1. CaI2 (calcium diiodide) (Pnnm), neutral H_i, 24-atom cell: r²SCAN maximum host-atom displacement 0.405 Å